HISS gives an O monovacancy close to the am-Al₂O₃/beta-Ga₂O₃(-201) heterointerface (site in the amorphous Al₂O₃ film, 0.7 Å off interface 2, bonds to 2 aluminum and 2 gallium) (remark: one site in one model; a lower structure may be missing; the same calculation in HSE06 missed its lab check) an effective electron correlation energy, U_eff, of the defect in charge state +1 of -0.21 eV.

r²SCAN+rVV10 with PBEsol's Born charges and ε∞ predicts that rutile TiO2 with 2 Sc for Ti and 1 O vacancy in 8 formula units (lowest arrangement found, (110) film at +2% biaxial strain, space group Imm2, the ideal rutile cell's axes a ≤ b, single domain at 0 K and fixed strain) (remark: this method missed its lab check; functionals disagree on whether it's polar; for one orientation of the dopants; r2SCAN+rVV10 missed a lab check of how strain shifts anatase's soft mode; undoped rutile TiO2 comes out much too soft) has an induced OOP polarization at 1 MV/cm (dielectrically softer sense) of 2.02 μC/cm2 and an electrostatic energy density stored at 1 MV/cm in the dielectrically softer direction along the film normal of 1.01 J/cm³.

DFT-r2SCAN gives an In atom (bonded to 5 O; 2.09 Å from the defect) at an O vacancy (charge +2; the missing O was bonded to 3 In and 1 Zn; nearest metals In at 2.1 Å, In at 2.4 Å, Zn at 2.5 Å, In at 2.8 Å and Zn at 3.1 Å) in amorphous phase of In-Ga-Zn-O with 2:1:1 cation stoichiometry (remark: not checked against measurements; a learned potential made the glass; includes a lasting rearrangement of the glass; without the cell's charged background, about 0.2 eV higher per unit of positive charge; with the core hole its sign may differ) an In 1s binding energy shift without final-state effects, relative to the In average in the defect-free film of -0.19 eV and an In 1s binding energy shift in the initial-state approximation, relative to the same atom without the defect of -0.14 eV.

B3LYP-D4/C-PCM predicts that the aqueous cleavage of the In-O bond of [In(OH)3-OSi(OH)3]⁻ (a cluster model of a silicate of In) by OH⁻ (3 further explicit waters, etchant at 1 mol/L, hydrolysis) (remark: this method missed its lab check; continuum solvation is poor at so high a charge; the metal has fewer neighbors than in many solids, so may react far more easily than its film; the metal may hold too few waters; ωB97M-V's barriers on metals are below measured ones; forms with a further bridge, which can be much lower, were left out) has a Gibbs energy change at 25 °C on going from the structure at the foot of the ωB97M-V barrier to the one at its top of 29.7 kJ mol⁻¹.

transition-state theory on optB88-vdW//r²SCAN+rVV10 gives tricarbonyl(trimethylenemethane)ruthenium adsorbed on a full inhibitor layer of methanethiol (bound by MeSH → CH3S* + ½ H2; 6.2 per nm²) on bare TiN(100) (1.78 nm² cell, gas at 10 Pa) (remark: not checked against measurements; with estimated vibrations) a log10(equilibrium coverage) of the molecularly adsorbed species at 250 °C, as a fraction of sites and with reactions neglected of -9.0.

DFT-r2SCAN gives an unsupported 0.45-nm-thick nanosheet with (112) faces, made of tantalum arsenide [I4₁md, No. 109] (4 atomic layers thick, inequivalent surfaces, Ta termination on top, current in the [1-10] direction at 300 K) (remark: not checked against measurements) a ballistic electrical conductance per unit width with a rigid -0.2 eV shift of the Fermi level of 2.30 G₀/nm, a ballistic electrical conductance per unit width with a rigid -0.1 eV shift of the Fermi level of 0.617 G₀/nm, a ballistic electrical conductance per unit width with a rigid +0.1 eV shift of the Fermi level of 0.440 G₀/nm and a ballistic electrical conductance per unit width with a rigid +0.2 eV shift of the Fermi level of 1.64 G₀/nm.

ωB97M-V//ωB97X-D3(BJ) gives the gas-phase dissociative electron attachment e⁻ + Nb(SiH3)Cl4 → Nb(SiH3)Cl3 + Cl⁻ (remark: not checked against measurements) a thermodynamic energy threshold E_thr at 0 K of -0.34 eV.

ωB97M-V//r²SCAN+rVV10 predicts that AlMe2Cl adsorbed on fluorinated wurtzite ZnO(10-10), with 11.9 F per nm² (molecular adsorbate, areal density 0.75 nm⁻²) (remark: not checked against measurements; the surface is metastable, as it has a lower form; at best metastable, as a reacted form is lower in r2SCAN+rVV10; a bond of the surface opens) has a binding energy relative to ½ (Me2AlCl)2 in the gas phase (negative = more stable than the free molecule) of -1.30 eV.

r²SCAN-D4//ωB97X-D3(BJ) predicts that gaseous H2S2 (name: disulfane) (remark: this method's mean absolute error is over its lab check's limit) has an IE_v of 9.86 eV and an electron affinity E(optimized neutral) − E(optimized anion) of 0.88 eV.

DFT-PBEsol gives Al solute atom at the Σ3 (112) symmetric tilt grain boundary about [1-10] in fcc Rh (solute concentration at the boundary of 1 atom/0.71 nm²) (remark: only its sign in r2SCAN was checked against measurements) a free-surface minus interface segregation energy per solute atom (Rice-Wang, negative = embrittling), with the most stable site on either fracture surface of -0.32 eV.

scalar-relativistic MP2 predicts that an isolated pair of neutral Se and Hg atoms (lowest electronic state found, relative to the separate atoms) (remark: not checked against measurements) has an E_int at R = 0.5 Å of 3239.6 eV, an E_int at R = 0.6 Å of 1717.6 eV, an E_int at R = 0.7 Å of 987.4 eV, an E_int at R = 0.8 Å of 597.5 eV, an E_int at R = 0.9 Å of 367.5 eV and an E_int at R = 1 Å of 227.1 eV.

r²SCAN ΔSCF on r²SCAN+rVV10 geometries gives a C atom (bonded to 3 H and Si; one of 3 alike) of intact adsorbed SiMe3(NMe2) on hydroxylated m-HfO₂(-111) slab with 2.3 singly coordinated and 2.3 bridge-bonded OH groups per nm² of surface (θ = 0.76 nm⁻²) (remark: not checked against measurements) a binding-energy offset of the C 1s XPS peak from that of C bonded to 3 H and one Si in gas-phase N-(trimethylsilyl)dimethylamine of -0.15 eV, an initial-state term of the carbon 1s core-level shift (CLS), taking carbon bonded to 3 H and Si in an isolated (CH₃)₃SiN(CH₃)₂ molecule as zero of 0.71 eV and an electronic relaxation component of the C 1s core-electron binding energy (CEBE) shift from C coordinated by 3 H and one Si in gas-phase N,N-dimethyltrimethylsilylamine of -0.86 eV.

r²SCAN+rVV10//rev-vdW-DF2 predicts that CH₃C(CH₂)(CH₃)N adsorbate on Mo₅Si₃(110), Si-terminated (remark: the same calculation in rev-vdW-DF2 missed its lab check) has an E_form (ref. CH₄(g), NH₃(g), H₂(g)) of 2.43 eV.

r²SCAN+rVV10 predicts that Cu(111) under a methylated silica monolayer that faces it with 4 Si–H groups per Si8O12 cell (a model of a low-k dielectric) (remark: an idealized interface) has a d_min(Cu-H) of 1.94 Å, a d_min(Cu-O) of 3.76 Å, a d_min(Cu-Si) of 3.37 Å, a work function including the monolayer's own dipole of 3.07 eV and a Bader charge of the monolayer per cell of -0.05 e.

rev-vdW-DF2//r²SCAN+rVV10 gives the reaction O-H* + InCl3 → O-InCl2* + HCl (first ligand exchange) on hydroxylated β-Ga2O3(010), with 5.8 terminal OH and 5.8 bridging OH per nm² (1.37 nm² cell) (remark: r2SCAN+rVV10 missed its lab check on barriers; no saddle was found) an activation barrier relative to the adsorbed state of 2.06 eV.

r²SCAN-D4//ωB97X-D3(BJ) predicts that the gas-phase ligand exchange Cu(dmap)2 + BH3 → CuH(dmap) + BH2OCH(CH2N(CH3)2)(CH3) (dmap: 1-dimethylamino-2-propoxide) (remark: not checked against measurements) has a transition-state enthalpy at 298 K (relative to the separated reactants, doublet path, step 1 of 2) of -140.3 kJ/mol.